First-principles data

Rh3Pt (P6_3/mmc, hexagonal), (0001) face, slab thickness = 8.8 Å
functional: rev-vdW-DF2
work function φ: 5.69 eV

V3WAl2C2 (P3m1, trigonal), molybdenum replacing vanadium (site 3 of 3), 1 of 12 replaced
functional: r2SCAN
a-axis length: 2.928 Å
lattice parameter c: 13.23 Å
⟨d⟩ from the doped site to its 3 NNs: 2.096 Å
per-atom volume change ΔV/V_0: 0.803 %

Ir3RhAl6 (P3m1, trigonal), neutral antisite rhodium on the aluminum sublattice (site 5 of 6), supercell size: 30 atoms
functional: vdW-DF2
electronic DOS in a window of about ±0.4 eV centered on the Fermi energy: 0.515 states/eV per atom

Ba6Mg6AsP5H6 (P31m)
functional: r2SCAN
hole effective mass m_h* harmonically averaged over directions: 0.636 m0
mixing energy relative to BaMgAsH and BaMgPH in the P3m1 structure: 0.357 meV per atom

Rb2SrZn2Se3S (Cm, monoclinic)
functional: MACE-MPA-0 (machine-learned potential)
shear sound speed (polycrystalline): 1.643 km/s
Debye temperature Θ_D from the average sound velocity: 175.2 K

BaPtAuAs2 (Cmme), Sr substituting for Ba, 1 in 6
functional: r2SCAN+SOC
remark: doubtful: it includes the strain energy of another functional's geometry
ΔE_sub: 0.16 eV

Zr2Ti2C3 (C2/m, monoclinic), (010) face, slab thickness = 8.1 Å
functional: vdW-DF3-opt1
remark: doubtful: it includes the strain energy of another functional's geometry
surface energy: 3.15 J/m2

SrOs2O6 (P-31m, trigonal), (11-20) face, slab thickness = 10.6 Å
functional: HISS+SOC
remark: doubtful: the cells may differ in a second way, such as a distortion that only some of them made, so their differences needn't come from the stated change
calculated E_g (direct): 0.860 eV